Ge-I, substitutional S, charge state +2 by HSE (remark: from a small supercell, whose images affect the defect strongly) => diagonal element of the isotropic on-site force-constant matrix of S 5.7 eV/Å²